Formula	Case	Theory	Remark	Energy of the initial state relative to the neutral dangling bond alone, H2 in the gas and an electron at the conduction edge of Si0.5Ge0.5 [eV]	Energy of the transition state relative to the neutral dangling bond alone, H2 in the gas and an electron at the conduction edge of Si0.5Ge0.5 [eV]
SiO₂/Si₀.₅Ge₀.₅(001) strained to Si	Si dangling bond (backed by two Si and one Ge, a centre of the Pb family) near the interface, 0.9 Å into the Si0.5Ge0.5 from interface 1, total charge -1, reaction: Si-H + H in a bond of the channel → bare Si + H2	HSE06	one path at one site in one model; the bonds that change differ from those named; this method missed its lab check	-0.33	0.59